{"compound": "CsCdAs (100) surface", "space_group": "#129", "system": "6.9 Å film", "method": "DFT-LDA", "electron affinity χ [eV]": 2.71}
{"compound": "Ti2Co3Ir2Pt", "space_group": "#12", "method": "HSE06 hybrid DFT", "bulk modulus B_0 [GPa]": 269}
{"compound": "Sr2AlO4 (100) surface", "space_group": "#139", "system": "9.4 Å film", "method": "HSE06 hybrid DFT", "D(E) averaged from about 0.2 eV below to about 0.2 eV above E_F [states/eV per atom]": 0.571}
{"compound": "Co2NiGa3", "space_group": "#123", "system": "Cu-on-Co substitution, 1 in 8", "method": "DFT (PBEsol)", "ΔE_sub [eV]": 0.68}
{"compound": "CdZnSnSe4", "space_group": "#82", "system": "Sb-on-Sn substitution, 1 in 5", "method": "r2SCAN+D3(BJ)-ATM", "net μ_spin per cell [μ_B]": 0.994, "largest local spin magnetic moment μ_spin [μ_B]": 0.140}
{"compound": "Rb2VAs2", "space_group": "#72", "system": "Nb-on-vanadium substitution, 1 in 6", "method": "r2SCAN meta-GGA", "net μ_spin per cell [μ_B]": 6, "largest local spin magnetic moment μ_spin [μ_B]": 1.592}
{"compound": "AuHS", "space_group": "#39", "method": "DFT-LDA", "remark": "doubtful: it includes the strain energy of another functional's geometry", "ΔH_f [eV/atom]": -0.16}
{"compound": "Zr6N7Br", "space_group": "P1", "system": "close pair", "method": "PET-OMAD-S (machine-learned potential)", "remark": "doubtful: the cells may differ in a second way, such as a distortion that only some of them made, so their differences needn't come from the stated change", "pair interaction energy (negative = attractive) [eV]": -5.308}